## bare Cu(111), ordered monolayer of the thiol C2H6S (R-SH → RS* + ½ H2, R = ethyl)
optB88-vdW on rev-vdW-DF2 geometries results
remark: this kind of calculation missed its lab check; without the metal adatoms that real thiolates bind
packing density with the lowest energy per molecule (out of 3.64, 4.55 and 5.21): 4.55 molecules/nm²